Calculations on one impact of a neutral 50 eV Ar atom on free sheet of graphene (incident along the normal, on a line that passes 1.10 Å from C at the top and 1.11 Å from C at the top, slab at 0 K, depths below the host's highest atom, negative above it) with r2SCAN molecular dynamics (remark: one trajectory, not a mean) yield a shortest projectile–atom distance in the 0.8 fs snapshot of 3.40 Å, a shortest projectile–atom distance in the 5 fs snapshot of 2.80 Å, a shortest projectile–atom distance in the 9.2 fs snapshot of 2.23 Å, a shortest projectile–atom distance in the 13.5 fs snapshot of 1.79 Å, a shortest projectile–atom distance in the 16.3 fs snapshot of 1.63 Å and a shortest projectile–atom distance in the 19.4 fs snapshot of 1.59 Å.
Calculations on one impact of a neutral 25 eV Xe atom on bare Mo(110) surface (0° off normal, aimed 0.1 Å from the uppermost Mo, initial line of flight 0.10 Å from top Mo and 1.47 Å from Mo at depth 2.1 Å, T$_{sub}$ = 0 K, depth w.r.t. the uppermost host atom (+ below, − above)) with r2SCAN molecular dynamics (remark: one trajectory, not a mean) yield a shortest projectile–atom distance in the 84.9 fs snapshot of 3.02 Å, a shortest projectile–atom distance in the 128.6 fs snapshot of 3.06 Å, a shortest projectile–atom distance in the 211.8 fs snapshot of 3.19 Å, a shortest projectile–atom distance in the 294.2 fs snapshot of 2.69 Å, a shortest projectile–atom distance in the 358.3 fs snapshot of 2.93 Å and a shortest projectile–atom distance in the 407.1 fs snapshot of 4.31 Å.
Calculations on one impact of a neutral 25 eV H atom on amorphous SiO$_{2}$ with 4.1 Si-CH$_{3}$ per nm² (perpendicular incidence, aimed 0.1 Å off the highest Si atom, path 1.28 Å from H (1.7 Å above the top) and 1.40 Å from C (0.8 Å above the top), substrate at 0 K, depths from the host's highest atom, positive downward, negative above) with r2SCAN molecular dynamics (remark: the pseudopotentials make the closest collision's repulsion too low; one trajectory, not a mean; a learned potential made the glass) yield a shortest projectile–atom distance in the 0.1 fs snapshot of 2.84 Å, a shortest projectile–atom distance in the 1 fs snapshot of 2.30 Å, a shortest projectile–atom distance in the 2 fs snapshot of 1.81 Å, a shortest projectile–atom distance in the 2.9 fs snapshot of 1.44 Å, a shortest projectile–atom distance in the 3.8 fs snapshot of 1.29 Å and a shortest projectile–atom distance in the 4.7 fs snapshot of 1.46 Å.
With r2SCAN molecular dynamics, we obtain for one impact of a neutral 50 eV Ar atom on Si(111), with one Cl on each top Si atom (incident along the normal, aimed at a point 0.1 Å from the highest Si atom, on a line that passes 0.10 Å from Cl 2.1 Å above the top and 0.10 Å from Si at the top, slab at 0 K, depths below the host's highest atom, negative above it) (remark: one trajectory, not a mean) a shortest projectile–atom distance in the 0.8 fs snapshot of 3.67 Å, a shortest projectile–atom distance in the 5 fs snapshot of 3.02 Å, a shortest projectile–atom distance in the 9.2 fs snapshot of 2.38 Å, a shortest projectile–atom distance in the 13.5 fs snapshot of 1.76 Å, a shortest projectile–atom distance in the 18.8 fs snapshot of 1.34 Å and a shortest projectile–atom distance in the 20.1 fs snapshot of 1.37 Å.
Calculations on one impact of a neutral 50 eV Kr atom on fluorinated monoclinic HfO2(-111), with 18.3 F per nm² (incident along the normal, aimed at a point 0.1 Å from the highest Hf atom, on a line that passes 0.54 Å from F 1.8 Å above the top and 0.10 Å from Hf at the top, slab at 0 K, depths below the host's highest atom, negative above it) with r2SCAN molecular dynamics (remark: one trajectory, not a mean) yield a shortest projectile–atom distance in the 1.2 fs snapshot of 3.32 Å, a shortest projectile–atom distance in the 7.3 fs snapshot of 2.68 Å, a shortest projectile–atom distance in the 13.4 fs snapshot of 2.07 Å, a shortest projectile–atom distance in the 19.8 fs snapshot of 1.63 Å, a shortest projectile–atom distance in the 27.6 fs snapshot of 1.86 Å and a shortest projectile–atom distance in the 36.5 fs snapshot of 2.02 Å.